DFT results

Task: estimate the DFT-PBE result for Ta3V7Ge6 (P-62m).
Answer: formation energy -0.33 eV per atom

Task: estimate the PBE+U result for Eu$_{2}$Os$_{3}$Al$_{10}$ (P4/mbm).
Answer: formation energy -0.36 eV per atom

Q: What does DFT (LDA) give for Ca$_{3}$SSe$_{2}$ (P-6m2) (remark: doubtful: it includes the strain energy of another functional's geometry)?
A: The formation energy is -2.08 eV per atom.

Task: estimate the PBE+D3(BJ) result for ordered VSe$_{0.5}$Te$_{1.5}$ (P-3m1).
Answer: formation energy -0.38 eV per atom

Task: estimate the DFT-PBEsol result for rhombohedral double perovskite Ba$_{2}$BiTaO$_{6}$.
Answer: formation energy -2.59 eV per atom

Q: What does MACE-MPA-0 (machine-learned potential) give for lanthanum gadolinium oxide (LaGdO$_{3}$) (P3m1)?
A: The formation energy is -3.58 eV per atom.

Task: estimate the DFT-PBE result for TbSm2Ni12Zn3 (P6/mmm).
Answer: formation energy -0.38 eV per atom

Task: estimate the DFT (LDA) result for BaMnS$_{3}$ (P6$_{3}$/mmc) (remark: doubtful: it includes the strain energy of another functional's geometry).
Answer: formation energy -1.30 eV per atom

Task: estimate the DFT-r2SCAN result for bismuth oxyfluoride (BiOF) (Pbcm).
Answer: formation energy -1.97 eV per atom

Q: What does DFT-PBEsol give for RbScTi$_{2}$O$_{6}$ (I-42m)?
A: The formation energy is -2.91 eV per atom.

Task: estimate the revTPSS result for ordered Sn$_{0.25}$Ge$_{0.25}$Si$_{0.5}$O$_{2}$ (Immm) (remark: doubtful: it includes the strain energy of another functional's geometry).
Answer: formation energy -2.15 eV per atom

Q: What does DFT-r2SCAN give for bismuth antimonide (BiSb) (Pm-3m)?
A: The formation energy is 0.29 eV per atom.